(100)-oriented LaSe2 surface (space group Immm, no. 71), 6.4 Å thin film | SCAN (remark: doubtful: it includes the strain energy of another functional's geometry) | γ_surf 0.84 J/m²
MoTi2C2Si (space group P3m1, no. 156), Va(Si)× center (12-fold site), 48-atom simulation cell | DFT (PBEsol) | D(E) averaged from about 0.4 eV below to about 0.4 eV above EF 0.446 states/eV per atom
Al2InC (space group P6_3/mmc, no. 194) | DFT (r2SCAN) | D(E) averaged from about 0.2 eV below to about 0.2 eV above EF 0.131 states/eV per atom | shear modulus (VRH average) 64.11 GPa | Hill-averaged Young's modulus 160.7 GPa | elastic modulus C11 264.0 GPa | elastic modulus C12 73.13 GPa | elastic modulus C13 16.55 GPa
(11-20)-oriented Cd3MgSeTe3 surface (space group P3m1, no. 156), 9.0 Å thin film | hybrid DFT (HSE06) | ionization potential 6.11 eV
(10-10)-oriented In3PAs2 surface (space group P-3m1, no. 164), 6.8 Å thin film | MS-B86bl (remark: doubtful: it includes the strain energy of another functional's geometry) | γ_surf 0.46 J/m²
SrRhGe3 (space group I4mm), (100) surface, 6.6 Å film | hybrid DFT (HSE06) | calculated band-gap energy 0.00 eV
Bi2La2Cs2S (space group I4/mmm, no. 139) | PET-OMat-S (machine-learned potential) | volume per atom 44.6 A^3/atom
Al4AuCaGe2 (space group R-3m, no. 166) | DFT (PBEsol) | D(E) averaged from about 0.4 eV below to about 0.4 eV above EF 0.200 states/eV per atom
(001)-oriented Ga4Au2Sc3 surface (space group C2/m, no. 12), 21.9 Å thin film | r2SCAN+SOC | WF 4.13 eV
(010)-oriented AgPtY surface (space group Cmcm, no. 63), 14.3 Å thin film | DFT (PBEsol) | WF 2.67 eV
(100)-oriented AuTlI6 surface (space group C2/m, no. 12), 7.2 Å thin film | PET-MAD-S 1.6 (machine-learned potential) | γ_surf 0.17 J/m²
ZnAgAsO4 (space group I-4, no. 82) | MACE-MPA-0+D3(BJ) (machine-learned potential) | lowest zone-centre optic mode frequency (negative when imaginary) 56.28 cm⁻¹